Calculated properties

DD-RSH-CAM run on zircon-type hafnium silicate, Pt_Si center finished: distance from the Pt atom to its nearest neighbour, O (charge -1) = 1.91 Å, displacement of the Pt atom from the lattice site (charge -1) = 0.00 Å, distance from the Pt atom to its nearest neighbour, O (charge -2) = 1.97 Å, displacement of the Pt atom from the lattice site (charge -2) = 0.00 Å, distance from the Pt atom to its nearest neighbour, O (charge -3) = 1.93 Å, displacement of the Pt atom from the lattice site (charge -3) = 0.84 Å
r2SCAN meta-GGA run on ferroelectric LiNbO3 (space group R3c), Pt on Li's site (remark: this charge state isn't settled) finished: distance from the Pt atom to its nearest neighbour, O (charge +6) = 1.91 Å, displacement of the Pt atom from the lattice site (charge +6) = 0.21 Å
HSE06 hybrid DFT run on PZT 50/50 (Pb2ZrTiO6) (space group R3m, no. 160), Pt_i center finished: distance from the Pt atom to its nearest neighbour, O (charge +4) = 2.01 Å, distance from the Pt atom to its nearest neighbour, O (charge +3) = 2.03 Å, distance from the Pt atom to its nearest neighbour, O (charge +2) = 2.03 Å